DFT results

- Co6NiPd (#25): RPA@PBEsol (remark: doubtful: it includes the strain energy of another functional's geometry) formation energy referenced to the P-6m2 phases of Co3Ni and Co3Pd -11.71 meV/atom